Task: estimate the r2SCAN meta-GGA result for Pb$_{2}$SnZnSe$_{4}$ (Pm, #6).
Answer: directionally averaged hole effective mass (harmonic mean) 0.326 m_0

Task: estimate the GGA-PBEsol result for barium magnesium fluoride (BaMgF$_{4}$) (Cmcm, #63) (+3% uniaxial strain along [010]) (remark: doubtful: two programs disagree under PBEsol).
Answer: directionally averaged hole effective mass (harmonic mean) 7.542 m_0

Q: What does HSE06 hybrid DFT give for CsInAs (C2/m) (remark: doubtful)?
A: The directionally averaged hole effective mass (harmonic mean) is 1.568 m_0.

Task: estimate the r2SCAN+D3(BJ) result for C$_{10}$H$_{6}$S$_{2}$ (P$\bar{1}$, #2) (at 1.5 GPa) (remark: doubtful).
Answer: directionally averaged hole effective mass (harmonic mean) 2.446 m_0